Simulation summary

Pt3TeS4Se (space group R3), sheet, 1 layer by rVV10 → ΔHf -0.3 eV atom⁻¹
NiCu5 (space group C2/m) by TASK → density of states N(E) averaged over approximately EF ± 0.2 eV 0.407 states/eV per atom